Calculated properties

According to PBEsol on HSE06 geometries, W on Hf's site in HfO2 in Pca21 (charge 0, spin 1, about C1 symmetry, nucleus: W with 7 O at 2.04 to 2.25 Å, part of the defect and with the most spin) (remark: the electron may be partly the host's own) has an atomic spin population (Voronoi partitioning) of 1.405 electrons.
According to r2SCAN on HSE06 geometries, the point defect Hf_C in C in #227 (charge +1, spin 1/2, about Cs symmetry, nucleus: C with 4 C at 1.48 to 1.57 Å, 3.28 Å from the atom with the most spin, mean of 2 alike) has an atomic spin population (Voronoi partitioning) of 0.005 electrons.
According to r2SCAN on HSE06 geometries, a nearest-neighbor B_Si–Al_Si pair in Si₂N₂O in #36 (charge 0, spin 1, about C1 symmetry, nucleus: Si with 1 O at 1.62 Å and 3 N at 1.70 to 1.77 Å, 1.77 Å from the atom with the most spin) has an atomic spin population (Voronoi partitioning) of -0.001 electrons.
According to r2SCAN on HSE06 geometries, a nearest-neighbor La_Zr–Ga_Zr pair in monoclinic ZrO₂ in #14 (charge -1, spin 1/2, about C1 symmetry, nucleus: La with 7 O at 2.24 to 2.52 Å, part of the defect, 4.44 Å from the atom with the most spin) (remark: this charge is never the stable one) has an atomic spin population (Voronoi partitioning) of 0.015 electrons.
At the PBEsol on HSE06 geometries level, interstitial Cl in diamond cubic Si in Fd-3m (charge 0, spin 1/2, about C2 symmetry, nucleus: Si with 4 Si at 2.33 to 2.36 Å, 5.51 Å from the atom with the most spin, mean of 4 alike) (remark: the cell is far too small for this state; sensitive to the k-mesh) shows an atomic spin population (Voronoi partitioning) of 0.006 electrons.
According to r2SCAN on HSE06 geometries, Fe on Ge's site in rutile GeO2 in P42/mnm (charge 0, spin 1, about D2h symmetry, nucleus: Fe with 6 O at 1.87 to 1.88 Å, part of the defect and with the most spin) has an atomic spin population (Voronoi partitioning) of 1.756 electrons.
At the PBEsol on HSE06 geometries level, the point defect Be_C in 4H-SiC (4H polytype, charge -1, spin 1/2, on the quasi-cubic site of C, about Cs symmetry, nucleus: Si with 4 C at 1.86 to 1.90 Å, 4.81 Å from the atom with the most spin, mean of 2 alike) shows an atomic spin population (Voronoi partitioning) of 0.006 electrons.
According to HSE06 hybrid DFT, the point defect Sc_Sn in rutile SnO₂ in #136 (charge +1, spin 1, about C2v symmetry, nucleus: Sn with 6 O at 2.01 to 2.18 Å, 2.18 Å from the atom with the most spin, mean of 2 alike) has an atomic spin population (Voronoi partitioning) of -0.006 electrons, a s-orbital spin population in the atom's PAW sphere of -0.003 electrons, a N_p↑ − N_p↓ in the atom's PAW sphere of -0.006 electrons, an integrated d spin density inside the atomic PAW sphere of -0.003 electrons and an atomic f spin population ρ_f (PAW sphere) of 0.001 electrons.